DFT-PBE run on orthorhombic ScGa2 [#74] finished: density = 5.62 g/cm³, energy above competing phases = 3 meV/atom, cohesive energy = 3.69 eV/atom, states at Fermi level = 0.59 per eV per atom
r2SCAN+rVV10 run on trigonal lithium hexachlorohafnate (Li2HfCl6) [#162] finished: density = 3.54 g/cm³, energy above competing phases = 27 meV/atom, cohesive energy = 4.13 eV/atom
DFT-PBE run on orthorhombic CsNi4S4 [#65] finished: density = 3.92 g/cm³, energy above competing phases = 47 meV/atom, cohesive energy = 4.08 eV/atom, states at Fermi level = 1.20 per eV per atom
DFT-r2SCAN run on cubic TaMnFeSi [#216] finished: density = 10.92 g/cm³, energy above competing phases = 126 meV/atom, cohesive energy = 5.44 eV/atom
DFT-r2SCAN run on tetragonal Th2SbN2 [#139] finished: density = 8.94 g/cm³, cohesive energy = 6.55 eV/atom, states at Fermi level = 0.18 per eV per atom [experiment: density 9.17 g/cm³ (U2N2Sb type, X-ray density)]
DFT-r2SCAN run on cubic Ba2BiInO6 [#225] finished: density = 7.60 g/cm³, energy above competing phases = -28 meV/atom, cohesive energy = 4.69 eV/atom
DFT-r2SCAN run on trigonal NaZr2Cd2C [#164] finished: density = 5.89 g/cm³, energy above competing phases = 52 meV/atom, cohesive energy = 4.12 eV/atom, states at Fermi level = 0.61 per eV per atom
r2SCAN+rVV10 run on tetragonal KLi5O3 [#129] finished: density = 2.35 g/cm³, energy above competing phases = 20 meV/atom, cohesive energy = 3.81 eV/atom
r2SCAN+rVV10 run on trigonal PbCdI3 [#164] finished: density = 5.76 g/cm³, energy above competing phases = 31 meV/atom, cohesive energy = 2.38 eV/atom
r2SCAN+rVV10 run on triclinic K2Li3YO4 [#2] finished: density = 3.20 g/cm³, energy above competing phases = 48 meV/atom, cohesive energy = 4.51 eV/atom
DFT-r2SCAN run on tetragonal KNa2CuO2 [#107] finished: density = 2.98 g/cm³, energy above competing phases = 7 meV/atom, cohesive energy = 3.33 eV/atom
DFT-r2SCAN run on cubic PdAgZn2 [#225] finished: density = 9.78 g/cm³, energy above competing phases = 34 meV/atom, cohesive energy = 2.78 eV/atom, states at Fermi level = 0.29 per eV per atom
r2SCAN+rVV10 run on monoclinic K2ThS3 [#12] finished: density = 3.93 g/cm³, energy above competing phases = -105 meV/atom, cohesive energy = 4.89 eV/atom
r2SCAN+rVV10 run on orthorhombic technetium trioxide fluoride (TcO3F) [#36] finished: density = 3.67 g/cm³, energy above competing phases = 13 meV/atom, cohesive energy = 4.82 eV/atom
DFT-r2SCAN run on cubic LiYPtPb [#216] finished: density = 10.55 g/cm³, cohesive energy = 4.38 eV/atom
vdW-DF-cx run on rhombohedral TlLaOF2 [#166] finished: density = 6.95 g/cm³, energy above competing phases = 40 meV/atom
DFT-r2SCAN run on cubic Ba2PtBi [#225] finished: density = 8.24 g/cm³, energy above competing phases = 315 meV/atom, cohesive energy = 3.75 eV/atom, states at Fermi level = 0.83 per eV per atom
r2SCAN+rVV10 run on trigonal SnB2O3F2 [#157] finished: density = 4.60 g/cm³, energy above competing phases = -32 meV/atom, cohesive energy = 5.87 eV/atom
DFT-r2SCAN run on Al4GeO2(AsO4)4 [P1] finished: density = 3.45 g/cm³, energy above competing phases = 22 meV/atom, cohesive energy = 5.11 eV/atom
DFT-r2SCAN run on NaLaTi2O6 [Pmc21] finished: density = 5.06 g/cm³, energy above competing phases = -23 meV/atom, cohesive energy = 6.48 eV/atom
DFT-r2SCAN run on EuMg2 [P63/mmc] finished: density = 3.81 g/cm³, energy above competing phases = -28 meV/atom, cohesive energy = 1.99 eV/atom, states at Fermi level = 0.75 per eV per atom
r2SCAN+rVV10 run on CaGa [Cmcm] finished: density = 3.59 g/cm³, energy above competing phases = -5 meV/atom, cohesive energy = 3.16 eV/atom, states at Fermi level = 0.43 per eV per atom
DFT-r2SCAN run on hexagonal ScNiP [#187] finished: density = 5.03 g/cm³, energy above competing phases = 25 meV/atom, cohesive energy = 5.28 eV/atom, states at Fermi level = 0.46 per eV per atom
DFT-r2SCAN run on tetragonal CaLaRu2Ga2 [#99] finished: density = 6.51 g/cm³, energy above competing phases = -16 meV/atom, cohesive energy = 4.56 eV/atom, states at Fermi level = 0.50 per eV per atom
DFT-r2SCAN run on rhombohedral diarsenic trioxide (As2O3) [#160] finished: density = 3.53 g/cm³, cohesive energy = 4.05 eV/atom [experiment: As2O3 (phase not stated): density 3.86 g/cm³ (printed as specific gravity), cohesive energy 4.16 eV per atom (heats of formation)]
DFT-r2SCAN run on SrCaHfO4 [P4122] finished: density = 5.62 g/cm³, cohesive energy = 6.54 eV/atom
DFT-r2SCAN run on trigonal LiMgAlF6 [#149] finished: density = 3.06 g/cm³, energy above competing phases = 51 meV/atom, cohesive energy = 5.02 eV/atom
DFT-r2SCAN run on hexagonal NaNbO2 [#194] finished: density = 5.64 g/cm³, energy above competing phases = -88 meV/atom, cohesive energy = 5.76 eV/atom
r2SCAN+D4 run on orthorhombic Y2MoTe3O12 [#62] finished: density = 5.59 g/cm³, energy above competing phases = -23 meV/atom
DFT-r2SCAN run on orthorhombic MoMnP [#62] finished: density = 7.92 g/cm³, cohesive energy = 4.59 eV/atom, states at Fermi level = 0.445 per eV per atom
r2SCAN+rVV10 run on hexagonal RbTa2PS2 [#194] finished: density = 7.97 g/cm³, cohesive energy = 5.74 eV/atom, states at Fermi level = 0.15 per eV per atom
DFT-r2SCAN run on Mg3TeO6 [R3] finished: density = 4.68 g/cm³, energy above competing phases = 11 meV/atom, cohesive energy = 4.78 eV/atom [experiment: Mg3TeO6 (R-3): density 4.45 g/cm³ (single crystal, X-ray density, X-ray diffraction)]